Formula, Space group, Case, Method, Remark, Result
CoCuSi4, R-3m, -, PBEsol, -, density of states within about 0.2 eV of the Fermi level 0.267 states/eV per atom
Co, -, "(111) film, about 10 Å thick, with Cu for the outermost Co", PBE, -, density of states within about 0.2 eV of the Fermi level 0.841 states/eV per atom; spin polarisation near the Fermi level -59.73 %; largest spin moment on one atom 1.611 μB
WAs, I4_1md, "(110) surface plane, t_film = 5.9 Å", AM05, -, density of states within about 0.2 eV of the Fermi level 0.617 states/eV per atom
CuAl7, Cmmm, -, AM05, "doubtful: the k-mesh, or the interpolation on it, may be too coarse", density of states within about 0.2 eV of the Fermi level 0.363 states/eV per atom